With optB88-vdW//rev-vdW-DF2, we obtain for C adatom on the Rh(111) surface with an initial CH3C areal density of 5.0 nm⁻² (periodic surface cell of 1.01 square nanometres) (remark: the same calculation in rev-vdW-DF2 missed its lab check on clean surfaces) a formation energy (against CH4(g) and H2(g)) of 1.61 eV and a change in adsorption energy from the clean surface (positive if weaker) of 0.14 eV.

Calculations on H2 adsorbed on a full inhibitor layer of trimethoxy(propyl)silane (bound by Si(nPr)(OMe)3 + H* → SiC5H13O2* + CH4O; 2.5 per nm²) on non-crystalline HfO2 with 6.7 surface OH groups per square nanometer (A = 1.19 nm², P = 10 Pa) with transition-state theory on HSE06-D3(BJ)//r2SCAN+rVV10 (remark: r2SCAN+rVV10 missed its lab check on layers' densities and losses; one patch of a glass that a learned potential made; the reference surface relaxed to a lower form) yield a log10 of the equilibrium fractional coverage by the intact molecule, ignoring reactions (250 °C) of -6.7.

Calculations on the reaction aniline → NHPh* + H* (by N-H scission, opening one of the surface's Si-Ge bonds) on Si0.5Ge0.5(100), with OH on each dimer's Si and H on its Ge, on alternate sides of the row (1.22 nm² cell) with ωB97M-V//r2SCAN+rVV10 (remark: not checked against measurements; one random arrangement of the alloy) yield a reaction energy (from the separated reactants to the adsorbed products, with the surface annealed) of -1.04 eV.

With r2SCAN+rVV10 on r2SCAN geometries, we obtain for an additional Ca atom in carbon-doped oxide (SiCOH) with one methyl per Si atom (q = +2, mean over supercells) (remark: not checked against measurements; the glass is a bond-switching model; a saddle is unconfirmed) a barrier to migrate 10 Å from its lowest site of 1.81 eV.

Calculations on the reaction CH3CCH* → CH2CCH* + H* on Cu(111) with optB88-vdW//rev-vdW-DF2 (remark: the same calculation in rev-vdW-DF2 missed its lab check) yield an activation barrier from the adsorbed reactant of 1.48 eV and an energy of the transition state relative to the gas-phase reactant of 0.22 eV.

Calculations on Ge_Si–O_i in β-N4Si3 (q = 0) with DFT-r2SCAN (remark: such values missed their lab check) yield an initial-state N 1s binding-energy shift from the perfect crystal (one atom 3.9 Å from the defect's centre) of 0.04 eV and an initial-state Si 2p binding-energy shift from the perfect crystal (mean over 2 atoms 4.0 Å from the defect's centre) of 0.01 eV.

With optB88-vdW//rev-vdW-DF2, we obtain for Mo(c-C(CH2)CHCHCHCHCH)* → Mo* + c-C(CH2)CHCHCHCHCH* on Mo(110) (remark: this method puts whole depositions too far uphill) a reaction energy (each species adsorbed separately) of -0.09 eV.

With DFT-r2SCAN, we obtain for (Ca, Si)-codoped w-AlN with Ca on 16.7% and Si on 16.7% of cation sites ((0001) epitaxial film, +2% biaxial strain, alloy modeled by one Al32Ca8Si8N48 SQS) (remark: not checked against measurements) a longitudinal sound speed along c at open circuit of 9.50 km/s.